Computed values

## a-InGaZnO4 (cooling rate 3 K/ps), Zn atom (bonded to 4 O; 3.09 Å from the defect) at an O vacancy (charge +2; the missing O was bonded to 1 In and 2 Ga; nearest metals Ga at 2.4 Å, Zn at 2.7 Å, Ga at 2.7 Å, In at 2.8 Å and Zn at 2.8 Å)
r²SCAN results
remark: not checked against measurements; a learned potential made the glass; without the cell's charged background, about 0.2 eV higher per unit of positive charge; with the core hole its sign may differ
initial-state zinc 1s core-electron binding energy minus its mean value in the film without defects: 0.27 eV
initial-state Zn 1s core-level binding energy shift relative to the same atom in the defect-free structure: 0.04 eV

## amorphous indium gallium zinc oxide with an atomic ratio of In:Ga:Zn = 2:1:3, Zn atom (bonded to 4 O; 3.81 Å from the defect) at an O vacancy holding one H (charge +1; as H on metal; the missing O was bonded to 1 In, 2 Ga and 1 Zn; nearest metals Ga at 1.8 Å, Zn at 2.0 Å, Ga at 2.3 Å, In at 2.6 Å and In at 3.3 Å)
r²SCAN results
remark: not checked against measurements; a learned potential made the glass; without the cell's charged background, about 0.2 eV higher per unit of positive charge; with the core hole its sign may differ
initial-state zinc 1s core-electron binding energy minus its mean value in the film without defects: -0.21 eV
initial-state Zn 1s core-level binding energy shift relative to the same atom in the defect-free structure: -0.02 eV

## amorphous indium gallium zinc oxide with an atomic ratio of In:Ga:Zn = 1:1:4, Zn atom (bonded to 5 O; 3.97 Å from the defect) at interstitial H (charge +1; as a hydroxyl; nearest metals Ga at 2.5 Å, Zn at 2.5 Å, Zn at 2.6 Å, Zn at 2.7 Å and In at 2.8 Å)
r²SCAN results
remark: not checked against measurements; a learned potential made the glass; without the cell's charged background, about 0.2 eV higher per unit of positive charge; with the core hole its sign may differ
initial-state zinc 1s core-electron binding energy minus its mean value in the film without defects: -0.09 eV
initial-state Zn 1s core-level binding energy shift relative to the same atom in the defect-free structure: 0.04 eV

## amorphous In-Zn oxide (In:Zn = 1:3), Zn atom (bonded to 4 O; 3.08 Å from the defect) at an O vacancy holding two H (charge 0; as two H on metals; the missing O was bonded to 2 In and 2 Zn; nearest metals Zn at 1.9 Å, Zn at 2.3 Å, In at 2.4 Å, In at 2.6 Å and Zn at 2.7 Å)
r²SCAN results
remark: not checked against measurements; a learned potential made the glass; includes a lasting rearrangement of the glass; with the core hole its sign may differ
initial-state zinc 1s core-electron binding energy minus its mean value in the film without defects: -0.04 eV
initial-state Zn 1s core-level binding energy shift relative to the same atom in the defect-free structure: 0.17 eV